{"compound": "full-Heusler MgPd2Sb(110) slab", "system": "6.8 Å slab", "method": "DFT (LDA)", "work function [eV]": 4.65}
{"compound": "V2Co2Zn", "space_group": "P4/mbm", "method": "DFT-r2SCAN", "bulk modulus [GPa]": 205}
{"compound": "VNi2Ga", "space_group": "P63/mmc, hexagonal", "method": "DFT-PBEsol", "density of states within about 0.4 eV of the Fermi level [states/eV per atom]": 0.778}
{"compound": "AuCu3-type UIn3", "system": "Si substituting for In (SiIn), 1 in every 24 substituted", "method": "DFT-PBEsol", "lattice constant a [Å]": 4.539, "mean distance from the doped site to its 12 nearest neighbours [Å]": 3.163, "change in volume per atom [%]": -1.306}
{"compound": "SrRh2Ga2(100) slab", "space_group": "P4/nmm, tetragonal", "system": "4.3 Å slab", "method": "DFT-r2SCAN", "surface energy [J/m2]": 1.12}
{"compound": "CaMgNiGe2", "space_group": "I-4m2", "system": "Sc substituting for Ca, 1 in 5", "method": "DFT-PBEsol", "substitution energy [eV]": -0.11}
{"compound": "Ag2Te2Se", "space_group": "P-1, triclinic", "system": "neutral Te vacancy defect (VTe) (3-fold site), 30 atoms/cell", "method": "DFT-PBEsol", "mean outward shift of the defect site's first shell of neighbours [Å]": -0.090, "largest shift of a host atom [Å]": 0.482}
{"compound": "γ-pentaniobium trisilicide", "system": "Cd substituting for Nb (CdNb) (8-fold site), 1 in every 20 substituted", "method": "PET-OMat-S (machine-learned potential)", "substitution energy [eV]": 2.46}
{"compound": "CaMgZn2Al(100) slab", "space_group": "I-4m2, tetragonal", "system": "10.5 Å slab", "method": "MVS", "work function [eV]": 3.67}
{"compound": "Al2GaS3", "space_group": "C2/m, monoclinic", "method": "rev-vdW-DF2", "formation energy [eV/atom]": -0.90}
{"compound": "Li3Ca2Sc3", "space_group": "Amm2, orthorhombic", "method": "DFT (LDA)", "density of states within about 0.4 eV of the Fermi level [states/eV per atom]": 1.376, "shear modulus (Hill average) [GPa]": 14.11, "Young's modulus (Hill average) [GPa]": 36.57, "highest zone-centre vibration of the computed cell [cm⁻¹]": 333.8, "Poisson's ratio (Hill average)": 0.296, "longitudinal speed of sound in a polycrystal [km/s]": 4.839}
{"compound": "Ni3Au2CuSn6", "space_group": "P-3m1", "system": "(10-10) surface, 3.5 Å film", "method": "DFT-HSE06", "density of states within about 0.2 eV of the Fermi level [states/eV per atom]": 0.464}
{"compound": "ordered Hf0.5Zr0.5Zn2(100) slab", "space_group": "Immm, orthorhombic", "system": "8.5 Å slab", "method": "DFT-r2SCAN", "mean distance to the nearest neighbour [Å]": 2.633, "distance between the film's outermost nuclei [Å]": 6.630, "shortest distance between two atoms [Å]": 2.429}
{"compound": "CdZn3Te4", "space_group": "Cm", "system": "(010) surface, 6.5 Å film", "method": "DFT-PBEsol", "electron affinity [eV]": 3.72}
{"compound": "Au2InSn", "space_group": "Pmmn, orthorhombic", "method": "DFT-PBEsol", "remark": "without LO-TO splitting", "highest zone-center phonon frequency [cm-1]": 175}
{"compound": "Ni3GeSe4", "space_group": "I-42m, tetragonal", "system": "neutral Ni vacancy defect (VNi) (site 2 of 2), 32-atom cell, chemical potentials of the pure elements", "method": "DFT-r2SCAN", "formation energy [eV]": 0.30}